DFT results

[r2SCAN meta-GGA] Pt2Ti13N12 [P-3m1, No. 164]: mass density = 7.13 g/cm³, decomposition energy (negative if stable) = 30 meV/atom, atomization energy per atom = 6.61 eV atom⁻¹, density of states at the Fermi level = 0.45 per eV per atom
[r²SCAN+rVV10] CsRh4ZnAs3 [P4/mmm]: rigidity modulus = 46 GPa, Young's modulus E = 114 GPa
[r²SCAN+rVV10] CuAlSn2P4 [Pmn2_1, No. 31]: average volume per atom = 21.8 A^3/atom
[r2SCAN meta-GGA] W18O53 [P-1, No. 2]: mass density = 6.89 g/cm³, decomposition energy (negative if stable) = 19 meV/atom, atomization energy per atom = 6.44 eV atom⁻¹, density of states at the Fermi level = 0.07 per eV per atom
[DFT (PBEsol)] LiCuAl2 [F-43m, No. 216]: mass density = 3.68 g/cm³, decomposition energy (negative if stable) = 140 meV/atom, density of states at the Fermi level = 0.25 per eV per atom
[RPBE] Co4Ge [R-3m, No. 166], (10-110) slab (remark: on (1 0 −1 10), next to Co): Ea(N2(g) dissociative adsorption, RPBE) = 1.61 eV, RPBE transition-state energy for N2 dissociation = 1.61 eV, E_ads(dissociated N2, adjacent fragments, RPBE) = -0.73 eV
[r²SCAN+rVV10] W7S22 [P1, No. 1]: calculated band-gap energy = 1.61 eV
[r2SCAN meta-GGA] GdAg8Hg15CdGa7S32 [P1, No. 1] (remark: the magnetic order is undecided): maximum local moment m_max = 6.96 μB, magnetisation μ0M = 0.05 T, energetic preference for ferromagnetism over the lowest-lying alternative ordering = 0.0 meV per magnetic atom
[r²SCAN+rVV10] CuHg2AlTe4 [I-4], (103) surface: surface energy = 0.45 J/m²
[RPBE] Pt5SnBi [I4/mmm, No. 139], (001) slab: RPBE E_ads(O2, molecular) = -0.08 eV
[HSE06 hybrid DFT] GaAlN2 [R3m]: net magnetization = 0.00 μ_B/atom
[r2SCAN meta-GGA] K2Li2Zn3S5 [I-4]: bulk modulus = 26 GPa
[RPA, on RPBE's structures] MgHfPd2Cd [C2/m, No. 12], (100) slab, sites: 2: hydrogen adsorption energy in the random phase approximation = -0.21 eV
[r2SCAN meta-GGA] aluminium tantalate [P2/c, No. 13], interstitial hydrogen: single-atom hydrogen binding energy in the host = -1.52 eV, V(host + one H atom) − V(host) = 3.6 Å3, net cell magnetic moment change ΔM for one added H atom = 1 μB
[r2SCAN meta-GGA] CaScHf2N4 [P6_3/mmc, No. 194]: net magnetization = 0.00 μ_B/atom
[r2SCAN meta-GGA] Sc4Ti4N7 [R3m, No. 160]: formation energy per atom = -1.94 eV atom⁻¹
[r²SCAN+rVV10] Ge7SiO16 [Cmmm]: bulk modulus = 266 GPa
[r²SCAN+rVV10] La3AsTe3 [Pnma, No. 62]: average volume per atom = 33.3 A^3/atom
[r2SCAN meta-GGA] HfGa2Al [P4/mmm, No. 123], (221) slab: electron work function = 4.21 eV
[r2SCAN meta-GGA] Ag3SO4 [Fm-3m]: average volume per atom = 13.8 A^3/atom
[HSE06 hybrid DFT] ZrIrAl [Pnma, No. 62]: calculated band-gap energy = 0.00 eV
[r2SCAN meta-GGA] Tl2AlCl9 [C2221]: average volume per atom = 31.6 A^3/atom
[r2SCAN meta-GGA] SrCuBeGaSe4 [P3_1, No. 144]: net magnetization = 0.00 μ_B/atom
[RPBE] Zr2SiAsSe2 [Pmmm], (011) surface: energy of adsorption of CO (GGA-RPBE) = -0.68 eV
[r2SCAN meta-GGA] ordered CoGe0.25Si1.75 [Fd-3m, No. 227]: ⟨γ⟩_Wulff = 1.49 J/m², flatness of the crystal's equilibrium form = 1, elongation of the Wulff shape = 1, formation energy ΔEf for a 5 nm crystallite = -0.176 eV atom⁻¹
[r²SCAN+rVV10] La2Ru [I4/mmm], (105) surface: electron work function = 2.52 eV
[r2SCAN meta-GGA] Mg2MoO5 [C2/m, No. 12]: bulk modulus = 54 GPa
[DFT (PBEsol)] Zr3Ta2Zn3C [P6_3/mcm, No. 193], (11-21) slab: surface energy = 2.27 J/m²
[HSE06 hybrid DFT] calcite-type indium orthoborate, neutral oxygen monovacancy, O-rich regime: formation energy = 5.78 eV
[r2SCAN meta-GGA] rhombohedral lanthanum oxyfluoride: net magnetization = 0.00 μ_B/atom
[r2SCAN meta-GGA] NpZrC2 [R-3m], no spin: mass density = 10.66 g/cm³, atomization energy per atom = 6.68 eV atom⁻¹, density of states at the Fermi level = 1.713 per eV per atom
[r²SCAN+rVV10] Li6ZnGe3Te2S8 [C2, No. 5]: average volume per atom = 21.5 A^3/atom